Calculations on Zr2VAl3 (P63/mmc) with GGA-PBEsol yield an enthalpy of formation of -0.39 eV atom⁻¹.
Calculations on PtInS4 (P-3) with r2SCAN+rVV10 yield an enthalpy of formation of -0.50 eV atom⁻¹.